Calculated properties

- body-centered orthorhombic beryllium hydride: r²SCAN mean Bader charge (Be) 1.66 e, mean Bader charge (H) -0.83 e
- Y12Co5Bi (space group Immm): r²SCAN mean Bader charge (Co) -2.13 e, mean Bader charge (Bi) -2.03 e
- Rh3Zn (space group Cmmm): r²SCAN mean Bader charge (Rh) -0.18 e, mean Bader charge (Zn) 0.53 e
- orthorhombic Hf4Zn3Ga (space group Pmm2): r²SCAN mean Bader charge (Hf) 1.08 e, mean Bader charge (Zn) -1.05 e, mean Bader charge (Ga) -1.18 e
- hexagonal BaInSn (space group P-6m2): r²SCAN mean Bader charge (Ba) 1.24 e, mean Bader charge (In) -0.43 e, mean Bader charge (Sn) -0.81 e
- trigonal CsTlRe2O8 (space group P-3m1): r²SCAN+rVV10 mean Bader charge (Cs) 0.92 e, mean Bader charge (Tl) 0.90 e, mean Bader charge (Re) 2.90 e, mean Bader charge (O) -0.95 e
- SrIn2Ga2 (space group I4/mmm): r²SCAN mean Bader charge (Sr) 1.42 e, mean Bader charge (In) -0.37 e, mean Bader charge (Ga) -0.34 e
- orthorhombic Cs2Mn2Cl7 (space group Cmmm): r²SCAN+U+rVV10 mean Bader charge (Cs) 0.90 e, mean Bader charge (Mn) 1.51 e, mean Bader charge (Cl) -0.69 e
- orthorhombic NaPdHg (space group Imma): r²SCAN mean Bader charge (Na) 0.81 e, mean Bader charge (Pd) -0.49 e, mean Bader charge (Hg) -0.32 e
- Ra2EuB6O12 (space group R-3): r²SCAN mean Bader charge (Ra) 1.72 e, mean Bader charge (Eu) 1.67 e, mean Bader charge (B) 2.41 e, mean Bader charge (O) -1.63 e
- B2 NiIn: r²SCAN mean Bader charge (Ni) -0.36 e, mean Bader charge (In) 0.36 e
- Ba2LaInSe4 (space group P2/m): r²SCAN+rVV10 mean Bader charge (Ba) 1.43 e, mean Bader charge (La) 1.83 e, mean Bader charge (In) 0.57 e, mean Bader charge (Se) -1.32 e
- tetragonal LiOsWO6 (space group P4_2nm): r²SCAN mean Bader charge (Li) 0.91 e, mean Bader charge (Os) 2.46 e, mean Bader charge (W) 3.11 e, mean Bader charge (O) -1.08 e
- tetragonal SrAu3Sn (space group I4mm): r²SCAN mean Bader charge (Sr) 1.51 e, mean Bader charge (Au) -0.66 e, mean Bader charge (Sn) 0.48 e
- Y2MnRu3 (space group P63/mmc): r²SCAN mean Bader charge (Y) 1.55 e, mean Bader charge (Mn) 0.21 e, mean Bader charge (Ru) -1.10 e
- orthorhombic La3Pd3Pt (space group Imm2): r²SCAN mean Bader charge (La) 1.49 e, mean Bader charge (Pd) -1.07 e, mean Bader charge (Pt) -1.27 e
- orthorhombic Sc4PS3 (space group Cmmm): r²SCAN mean Bader charge (Sc) 1.66 e, mean Bader charge (P) -1.96 e, mean Bader charge (S) -1.56 e
- hexagonal Fe3Sn2Ge (space group P6/mmm): r²SCAN mean Bader charge (Fe) 0.08 e, mean Bader charge (Sn) 0.02 e, mean Bader charge (Ge) -0.30 e
- Ba6In2Ga (space group P42/mnm): r²SCAN mean Bader charge (Ba) 0.92 e, mean Bader charge (In) -1.98 e, mean Bader charge (Ga) -1.55 e
- monoclinic C5H5ClCuN2O3 (space group C2/c): r²SCAN+rVV10 mean Bader charge (Cu) 1.14 e, mean Bader charge (C) 0.81 e, mean Bader charge (O) -1.24 e, mean Bader charge (N) -1.30 e, mean Bader charge (H) 0.35 e, mean Bader charge (Cl) -0.63 e
- rhombohedral Mg3In2 (space group R-3m): r²SCAN mean Bader charge (Mg) 0.91 e, mean Bader charge (In) -1.37 e
- tetragonal BaMgAgSn2 (space group I-4m2): r²SCAN mean Bader charge (Ba) 1.27 e, mean Bader charge (Mg) 1.47 e, mean Bader charge (Ag) -0.50 e, mean Bader charge (Sn) -1.12 e
- orthorhombic Zr3PdN (space group Cmcm): r²SCAN mean Bader charge (Zr) 1.37 e, mean Bader charge (Pd) -2.14 e, mean Bader charge (N) -1.99 e
- tetragonal HfCu2Al5 (space group I4/mmm): r²SCAN mean Bader charge (Hf) 0.67 e, mean Bader charge (Cu) -1.63 e, mean Bader charge (Al) 0.52 e
- monoclinic As4S4 (tetraarsenic tetrasulfide) (space group C2/c): r²SCAN+rVV10 mean Bader charge (As) 0.57 e, mean Bader charge (S) -0.57 e
- tetragonal SrCdPF (space group P4/nmm): r²SCAN mean Bader charge (Sr) 1.63 e, mean Bader charge (Cd) 0.48 e, mean Bader charge (P) -1.24 e, mean Bader charge (F) -0.87 e
- rhombohedral Fe4Co3 (space group R3m): r²SCAN mean Bader charge (Fe) 0.13 e, mean Bader charge (Co) -0.17 e
- monoclinic Sr5PbSe6 (space group C2/m): r²SCAN+rVV10 mean Bader charge (Sr) 1.50 e, mean Bader charge (Pb) 0.97 e, mean Bader charge (Se) -1.41 e
- Pa2MoSi2 (space group P4/mbm): r²SCAN mean Bader charge (Pa) 1.23 e, mean Bader charge (Mo) -0.22 e, mean Bader charge (Si) -1.12 e
- tetragonal Al2SbAs (space group I-42d): r²SCAN+rVV10 mean Bader charge (Al) 1.95 e, mean Bader charge (Sb) -1.84 e, mean Bader charge (As) -2.07 e
- Ag2PbCl6 (space group C2/c): r²SCAN+rVV10 mean Bader charge (Ag) 0.82 e, mean Bader charge (Pb) 1.35 e, mean Bader charge (Cl) -0.50 e
- tetragonal MgCdS2 (space group P-4m2): r²SCAN mean Bader charge (Mg) 1.68 e, mean Bader charge (Cd) 0.94 e, mean Bader charge (S) -1.31 e